First-principles data

Within r2SCAN+rVV10, C22H10N8PtS8 [P-1] is found to have a V/N of 13 Å^3/atom.